TiSi₃C₄ (space group P3m1) by r2SCAN (remark: doubtful: it includes the strain energy of another functional's geometry) -> formation energy from the elements -0.28 eV atom⁻¹
WMoN₂ (space group P3m1) by PET-OMAD-S (machine-learned potential) -> formation energy from the elements -0.28 eV atom⁻¹
Pt₈GeSi₇ (space group Pm) by PBEsol -> formation energy from the elements -0.71 eV atom⁻¹
TiAlN2 (space group P3m1) by PBE (remark: doubtful: it includes the strain energy of another functional's geometry) -> formation energy from the elements -1.24 eV atom⁻¹